Compound & Symmetry & Functional & Result \\
\hline
potassium niobium oxide (KNbO₃) & Pm3̄m & hybrid DFT (HSE06) & calculated least direct gap 3.54 eV \\
spinel ZnGa₂O₄ & - & hybrid DFT (HSE06) & calculated least direct gap 4.67 eV \\
cesium barium phosphide (CsBaP) & P4/nmm & hybrid DFT (HSE06) & calculated least direct gap 1.75 eV \\
thallium strontium uranium oxide (Tl₂Sr₂U₃O₁₂) & R3̄m & hybrid DFT (HSE06) & calculated least direct gap 3.47 eV \\
potassium barium phosphide (KBaP) & Pnma & hybrid DFT (HSE06) & calculated least direct gap 1.69 eV \\
InAlP₂S₈ & P222 & hybrid DFT (HSE06) & calculated least direct gap 3.56 eV \\
SiAsH & P3m1 & hybrid DFT (HSE06) & calculated least direct gap 3.69 eV \\
copper gallium iodide (CuGaI₄) & Pban & hybrid DFT (HSE06) & calculated least direct gap 2.27 eV; calculated band gap with spin-orbit coupling 1.98 eV \\